{"formula": "reaction Mo((CH3)3CN)(N(CH3)2)* → Mo((CH3)3CN)* + N(CH3)2* on Si-terminated tetragonal MoSi2(112)", "xc": "harmonic transition-state theory on rev-vdW-DF2", "remark": "this method missed its lab check on barriers; only an estimate, as no saddle converged", "log10 of the forward rate coefficient in s⁻¹ at 200 °C": 4.5, "log10 of the forward rate coefficient in s⁻¹ at 300 °C": 5.9, "log10 of the forward rate coefficient in s⁻¹ at 400 °C": 7.0, "log10 of the backward rate constant in site⁻¹ s⁻¹ at 300 °C and unit coverages": 5.7}
{"formula": "dissociation step CF3CO(ad) → CF3(ad) + CO(ad) on Rh(111) precovered with 4.0 × 10¹⁴ CO/cm²", "case": "supercell area of 1.01 nm²", "xc": "harmonic transition-state theory on RPBE//rev-vdW-DF2", "log10 of the forward rate coefficient in s⁻¹ at 200 °C": -1.1, "log10 of the forward rate coefficient in s⁻¹ at 300 °C": 1.4, "log10 of the forward rate coefficient in s⁻¹ at 400 °C": 3.2, "log10 of the backward rate constant in site⁻¹ s⁻¹ at 300 °C and unit coverages": -7.2}
{"formula": "the reaction CHCO* → CHC* + O* on Ir(211)", "xc": "harmonic transition-state theory on RPBE//rev-vdW-DF2", "log10 of the forward rate coefficient in s⁻¹ at 200 °C": -5.0, "log10 of the forward rate coefficient in s⁻¹ at 300 °C": -1.8, "log10 of the forward rate coefficient in s⁻¹ at 400 °C": 0.5, "log10 of the backward rate constant in site⁻¹ s⁻¹ at 300 °C and unit coverages": -7.7}
{"formula": "the reaction Ru(tmm)* + O* → Ru(CH2C(CH)CH2)* + OH* on Ru(0001)", "case": "tmm: trimethylenemethane", "xc": "harmonic transition-state theory on optB88-vdW//rev-vdW-DF2", "remark": "the same calculation in rev-vdW-DF2 missed its lab check on barriers", "log10 of the forward rate constant in site⁻¹ s⁻¹ at 200 °C and unit coverages": -2.1, "log10 of the forward rate constant in site⁻¹ s⁻¹ at 300 °C and unit coverages": 0.5, "log10 of the forward rate constant in site⁻¹ s⁻¹ at 400 °C and unit coverages": 2.4, "log10 of the backward rate constant in site⁻¹ s⁻¹ at 300 °C and unit coverages": 3.0}
{"formula": "H loss from cyclo[C(CHCH3)CHCHCHCH]* to the surface, giving cyclo[C(CHCH2)CHCHCHCH]* + H*, on Al/Co-terminated CoAl(110)", "xc": "harmonic transition-state theory on RPBE//rev-vdW-DF2", "log10 of the forward rate coefficient in s⁻¹ at 200 °C": 7.8, "log10 of the forward rate coefficient in s⁻¹ at 300 °C": 8.5, "log10 of the forward rate coefficient in s⁻¹ at 400 °C": 9.1, "log10 of the backward rate constant in site⁻¹ s⁻¹ at 300 °C and unit coverages": 5.8, "log10 of the reactive sticking probability at 300 °C": -3.4}
{"formula": "SiFI2(a) → SiFI(a) + I(a) step on the C49-TiSi2(021) slab terminated by Si (bulk cell with a < c < b)", "xc": "harmonic transition-state theory on RPBE//rev-vdW-DF2", "remark": "no saddle, as the path falls straight to the products", "log10 of the forward rate coefficient in s⁻¹ at 200 °C": 10.7, "log10 of the forward rate coefficient in s⁻¹ at 300 °C": 11.0, "log10 of the forward rate coefficient in s⁻¹ at 400 °C": 11.2, "log10 of the backward rate constant in site⁻¹ s⁻¹ at 300 °C and unit coverages": 4.5}
{"formula": "elementary step CH2* + * → CH* + H* on Al3Ti(110) with Al termination", "xc": "harmonic transition-state theory on rev-vdW-DF2", "remark": "this method missed its lab check on barriers", "log10 of the forward rate coefficient in s⁻¹ at 200 °C": 7.5, "log10 of the forward rate coefficient in s⁻¹ at 300 °C": 8.5, "log10 of the forward rate coefficient in s⁻¹ at 400 °C": 9.2, "log10 of the backward rate constant in site⁻¹ s⁻¹ at 300 °C and unit coverages": 10.1}
{"formula": "AlBrCl2_ad → AlBrCl_ad + Cl_ad on Al-terminated γ-TiAl (110)", "xc": "harmonic transition-state theory on r2SCAN+rVV10//rev-vdW-DF2", "remark": "the same calculation in rev-vdW-DF2 missed its lab check on barriers; the slab's lower magnetic state isn't used", "log10 of the forward rate coefficient in s⁻¹ at 200 °C": 10.2, "log10 of the forward rate coefficient in s⁻¹ at 300 °C": 10.7, "log10 of the forward rate coefficient in s⁻¹ at 400 °C": 11.0, "log10 of the backward rate constant in site⁻¹ s⁻¹ at 300 °C and unit coverages": 11.7, "log10 of the reactive sticking probability at 300 °C": 0.0}
{"formula": "elementary step SiBrI* + * → SiI* + Br* on Mo3Si(110) with Si termination", "xc": "harmonic transition-state theory on optB88-vdW//rev-vdW-DF2", "remark": "the same calculation in rev-vdW-DF2 missed its lab check on barriers", "log10 of the forward rate coefficient in s⁻¹ at 200 °C": 9.2, "log10 of the forward rate coefficient in s⁻¹ at 300 °C": 9.9, "log10 of the forward rate coefficient in s⁻¹ at 400 °C": 10.3, "log10 of the backward rate constant in site⁻¹ s⁻¹ at 300 °C and unit coverages": 10.1}
{"formula": "AlCl2(a) → AlCl(a) + Cl(a) on the Mo(321) facet", "xc": "harmonic transition-state theory on RPBE//rev-vdW-DF2", "log10 of the forward rate coefficient in s⁻¹ at 200 °C": 11.7, "log10 of the forward rate coefficient in s⁻¹ at 300 °C": 11.9, "log10 of the forward rate coefficient in s⁻¹ at 400 °C": 12.0, "log10 of the backward rate constant in site⁻¹ s⁻¹ at 300 °C and unit coverages": 4.4}
{"formula": "the reaction cyclo[CCHCHCHCH]* → CHCHCHCCH* on Hf/N-terminated HfN(100)", "xc": "harmonic transition-state theory on optB88-vdW//rev-vdW-DF2", "remark": "the same calculation in rev-vdW-DF2 missed its lab check on barriers; the program warned about an electronic state", "log10 of the forward rate coefficient in s⁻¹ at 200 °C": -5.8, "log10 of the forward rate coefficient in s⁻¹ at 300 °C": -2.5, "log10 of the forward rate coefficient in s⁻¹ at 400 °C": -0.2, "log10 kb(300 °C) in s⁻¹, backward reaction": 5.2}
{"formula": "elementary step Si2* → 2 Si* on RhAl(110) with mixed Al/Rh termination", "xc": "harmonic transition-state theory on r2SCAN+rVV10//rev-vdW-DF2", "remark": "the same calculation in rev-vdW-DF2 missed its lab check on barriers; an adsorbate's atoms are at most weakly bonded to each other", "log10 of the forward rate coefficient in s⁻¹ at 200 °C": 11.8, "log10 of the forward rate coefficient in s⁻¹ at 300 °C": 12.0, "log10 of the forward rate coefficient in s⁻¹ at 400 °C": 12.1}
{"formula": "splitting of surface-bound NbBr into adsorbed niobium and bromine atoms on Si-terminated NbSi2(10-12)", "xc": "harmonic transition-state theory on rev-vdW-DF2", "remark": "this method missed its lab check on barriers", "log10 of the forward rate coefficient in s⁻¹ at 200 °C": 1.5, "log10 of the forward rate coefficient in s⁻¹ at 300 °C": 3.4, "log10 of the forward rate coefficient in s⁻¹ at 400 °C": 4.7}
{"formula": "reaction AlH3(N(CH3)3)* → AlH3* + N(CH3)3* on Al-terminated θ-CuAl2(001)", "xc": "harmonic transition-state theory on r2SCAN+rVV10//rev-vdW-DF2", "remark": "the same calculation in rev-vdW-DF2 missed its lab check on barriers", "log10 of the forward rate coefficient in s⁻¹ at 200 °C": 4.1, "log10 of the forward rate coefficient in s⁻¹ at 300 °C": 5.8, "log10 of the forward rate coefficient in s⁻¹ at 400 °C": 7.0, "log10 of the backward rate constant in site⁻¹ s⁻¹ at 300 °C and unit coverages": 8.1, "log10 of the reactive sticking probability at 300 °C": 0.0}
{"formula": "Ta(CH3)* → Ta* + CH3* on the Al-terminated (110) surface of Al3Ta", "xc": "harmonic transition-state theory on r2SCAN+rVV10//rev-vdW-DF2", "remark": "the same calculation in rev-vdW-DF2 missed its lab check on barriers", "log10 of the forward rate coefficient in s⁻¹ at 200 °C": 1.5, "log10 of the forward rate coefficient in s⁻¹ at 300 °C": 3.4, "log10 of the forward rate coefficient in s⁻¹ at 400 °C": 4.7, "log10 of the backward rate constant in site⁻¹ s⁻¹ at 300 °C and unit coverages": 8.9}
{"formula": "*MoO(HCl)(NH)Cl → *MoO(NH)Cl + *HCl on β-Mo2N(001) (Mo/N-terminated)", "xc": "harmonic transition-state theory on rev-vdW-DF2", "remark": "this method missed its lab check on barriers", "log10 of the forward rate coefficient in s⁻¹ at 200 °C": 11.1, "log10 of the forward rate coefficient in s⁻¹ at 300 °C": 11.5, "log10 of the forward rate coefficient in s⁻¹ at 400 °C": 11.7, "log10 of the backward rate constant in site⁻¹ s⁻¹ at 300 °C and unit coverages": 10.3}